Simulation summary

| Formula | Space group | Case | Method | Remark | Substitutional energy [eV] |
|---|---|---|---|---|---|
| chalcopyrite cadmium germanium diarsenide | - | silver replacing cadmium (Ag_Cd), 1 in 10 | PBEsol | - | 0.85 |
| orthorhombic Mo8TaTi3 | Immm | lead replacing molybdenum (Pb_Mo) (next to 9 Mo, 2 Ta and 3 Ti), 1 in 24 | r2SCAN | - | 2.06 |
| 4H(b)-tantalum(IV) selenide | - | sulfur replacing selenium (S_Se) (site 2 of 2), 1 in 32 | r²SCAN+D3(BJ) | doubtful: the cells may differ in a second way, such as a distortion that only some of them made, so their differences needn't come from the stated change | -0.70 |
| trigonal V2MgO4 | P3m1 | manganese replacing vanadium (Mn_V) (site 6 of 6), 1 in 12 | PBEsol | - | 0.74 |
| C15 Cr2Ti | - | yttrium replacing chromium (Y_Cr), 1 in 16 | optB88-vdW | doubtful: it includes the strain energy of another functional's geometry | 3.48 |
| trigonal Zn2Au2Ba3P4 | P-3m1 | gallium replacing zinc (Ga_Zn), 1 in 8 | WC | doubtful: it includes the strain energy of another functional's geometry | 0.14 |
| rhombohedral Zn7S4Se3 | R3 | arsenic replacing selenium (As_Se), 1 in 6 | PET-OMat-S+D3(BJ) (machine-learned potential) | - | 1.96 |
| Cu6Zn5Ge | P2/m | Ni substituting for Cu (next to 4 Cu, 2 Ge and 6 Zn), 1 in 12 | r2SCAN | - | -0.42 |
| monoclinic Al4PtCo2Ru | C2/m | zinc replacing cobalt (Zn_Co), 1 in 8 | MS-PBEl | doubtful: it includes the strain energy of another functional's geometry | 1.13 |
| cubic Mo5Nb3 | Im-3m | titanium replacing niobium (Ti_Nb), 1 in 12 | MACE-MPA-0 (machine-learned potential) | - | -0.06 |
| Ba2LaRuO6 | P-1 | Si substituting for Ru, 1 in 4 | HSE06 | not the ground state | -2.37 |
| hexagonal SnTi2 | P63/mmc | bismuth replacing tin (Bi_Sn), 1 in 12 | r²SCAN+SOC | - | 1.05 |